Computed values

PdRb2F6 (space group No. 225), H_{i} defect
functional: r2SCAN with HSE06 band edges
unpaired electron count at charge +1: 0.00
unpaired electron count at charge 0: 1
unpaired electron count at charge -1: 2

YLiKF5 (space group No. 14), Vac_{F} defect, Wyckoff 4e, x = 0.04, y = 0.51, z = 0.82
functional: r2SCAN with HSE06 band edges
unpaired electron count at charge +1: 0.00
unpaired electron count at charge 0: 1
unpaired electron count at charge -1: 0.00